Simulation summary

With r²SCAN, we obtain for a neutral Co vacancy (VCo) in Hf₃MnCo₈ (space group R3m) a M_tot(with vacancy) − M_tot(pristine) of -0.39 Bohr magnetons.